Calculated properties

- gaseous SnH: PBE0-D3(BJ) (remark: spin-orbit coupling is treated only roughly) permanent dipole moment 0.51 D, energy of the highest-lying occupied molecular orbital -4.98 eV, calculated H-L gap 1.86 eV, zero-point vibrational correction 10.2 kJ/mol, standard entropy S° at 298 K 213 J/(mol K), calculated harmonic wavenumber of the strongest IR absorption band 1713 1/cm
- antipolar ZrO2, orthorhombic, SG 61 (Pbca), epitaxially strained to the (001) plane of the polar phase at +2% biaxial strain, in its own lowest-energy orientation: r²SCAN+rVV10 Zr effective coordination number 6.8, average bond length lav of Zr 2.163 Å, O effective coordination number 3.4, average bond length lav of O 2.161 Å